Simulation summary

- Al₂GaIn₅P₆Sb₂ (space group Pm): WC calculated band gap 0.00 eV
- C₄TaTi₂V (space group C2/m), -4.5% biaxial strain in the (001) plane, other dimensions held: PBE DOS near E_F (about ±0.2 eV) 0.324 states/eV per atom
- lithium gallium ditelluride (space group R-3m): SCAN DOS near E_F (about ±0.2 eV) 0.290 states/eV per atom, Fermi velocity averaged over the Fermi surface 4.626 10⁵ m/s
- Ta3Si3C5 (space group Cm), +3% biaxial strain in the (001) plane: PW91 calculated band gap 0.00 eV
- InGa4AlN6 (space group Cm), +2% uniaxial strain along [100]: LDA first-shell In bond distance (max.) 2.114 Å, mean lateral strain ε_lat -0.545 %
- ordered Mg₀.₅Zn₀.₅Se (space group P3m1): LDA formation energy per atom -0.90 eV/atom
- metallic silver (space group Fm-3m): WC (remark: doubtful) DOS near E_F (about ±0.2 eV) 0.257 states/eV per atom
- AlBi₂O₆Ru (space group P4/mmm): r²SCAN formation energy per atom -1.47 eV/atom
- CuMnSb (space group I-4m2), -3% uniaxial strain along [100]: PBEsol unit cell dimension c 6.047 Å, ρ 7.535 g/cm^3, mean NN distance 2.572 Å, shortest bond length from Cu to its first coordination sphere 2.572 Å, first-shell Cu bond distance (max.) 2.592 Å, mean lateral strain ε_lat 1.048 %
- CaPbO2 (space group Pmma): PBEsol formation energy per atom -2.00 eV/atom
- AlAuO₂ (space group P3m1): MACE-MPA-0 (machine-learned potential) cell volume per atom 13.6 A^3/atom
- CrLaO₆Te (space group P-31c), +0.75% uniaxial strain along [11-20]: PBEsol magnetic moment per atom 0.33 μB per atom
- AlSr₅Zn₄ (space group P4/mmm): r²SCAN calculated band gap 0.00 eV
- ordered MoSe₁.₇₅S₀.₂₅ (space group Cm): PBEsol (remark: doubtful: it includes the strain energy of another functional's geometry) formation energy per atom -0.69 eV/atom
- CoPd (space group R-3m), -2.25% biaxial strain in the (0001) plane, other dimensions held: PBEsol (remark: not the ground state) magnetic moment per atom 0.00 μB per atom [measured: unstrained CoPd (phase not stated): saturation moment per atom 1.16 μB]
- AlGaO₃ (space group Pmn2₁): PBE formation energy per atom -2.27 eV/atom
- Fe2Co3Ni3 (space group Pmmm): r²SCAN magnetic moment per atom 1.63 μB per atom
- CaCNi3 (space group Pm-3m): LDA magnetic moment per atom 0.00 μB per atom
- C₂HfSi (space group P6₃mc): PBE cell volume per atom 13.3 A^3/atom
- Cd5STe4 (space group R3m): Stillinger-Weber (force field) cell volume per atom 32.0 A^3/atom
- Ba₂O₆TiZr (space group P4/mmm), -3% uniaxial strain along [110], other dimensions held: PBEsol E_strain 13.93 meV atom⁻¹, uniaxial stress (tension positive) -11.35 GPa
- CoHf₃Hg₂Y₃ (space group Amm2), -0.8% uniaxial strain along [010]: PBEsol cell length a 3.482 Å, lattice constant b 14.12 Å, unit cell dimension c 8.270 Å, ρ 10.31 g/cm^3, mean NN distance 2.812 Å, shortest bond length from Co to its first coordination sphere 2.497 Å
- Al₂MgO₆Zr (space group R32): HSE06@PBE calculated band gap 5.61 eV
- FeMnO₆Sr₂ (space group Fm-3m), at 5 GPa: PBE magnetic moment per atom 0.69 μB per atom
- Hg₃S₂Se (space group C2): PBE+D3(BJ) cell length a 7.352 Å, lattice constant b 4.192 Å, unit cell dimension c 9.593 Å, ρ 8.368 g/cm^3, mean NN distance 2.427 Å, angle β between the conventional lattice vectors a and c 90.72 °
- magnesium metavanadate (space group C2/m), at 2.5 GPa: PBE first-shell V bond distance (max.) 2.140 Å, relative volume variation -5.970 %
- Ge₂SbScTe₅ (space group P3m1): HSEsol calculated band gap 0.65 eV
- MgO₄Sn₃ (space group Cm), +1.2% uniaxial strain along [001]: PBE+D3(BJ) E_strain 0.434 meV atom⁻¹, uniaxial stress (tension positive) 0.702 GPa
- GeHfO₄ (space group P2₁/m): PBEsol formation energy per atom -2.58 eV/atom
- CuAu-type NiPt, at 4 GPa: MEAM (force field) (remark: without LO-TO splitting) top zone-centre optical mode 251 cm^-1
- CdCs₂O₃Zn (space group Pc), +3% biaxial strain in the (100) plane: PBEsol cell volume per atom 19.0 A^3/atom
- ordered Ge₀.₁₂₅Si₀.₈₇₅C (space group Cm): r²SCAN ⟨d_NN⟩ (Ge site, 4-fold coordination) 1.952 Å